Crystal & Symmetry & Functional & Result \\
\hline
ZnPtPd2 & P4/mmm & r2SCAN & CIE L* 82; color coordinate a* 1; b* coordinate in CIELAB colour space 4; C* value in CIELAB color space 4 \\
Sc3Y2S6 & C2/m & r2SCAN & Fermi-level DOS projected onto Y 4d orbitals (per eV per Y atom) 0.61; Fermi-level DOS projected onto Sc 3d orbitals (per eV per Sc atom) 0.91; Fermi-level DOS projected onto S 3p orbitals (per eV per S atom) 0.066 \\
C30H22Co2N4O10 & P-1 & r²SCAN+rVV10 & average volume per atom 9.4 Å^3/atom \\
Ag2LaSr & P4/mmm & r2SCAN & elastic modulus c11 53.9 GPa; elastic modulus c12 31.2 GPa; elastic modulus c13 28.9 GPa; elastic modulus c33 66.3 GPa; elastic modulus c44 17.0 GPa; elastic modulus c66 23.8 GPa \\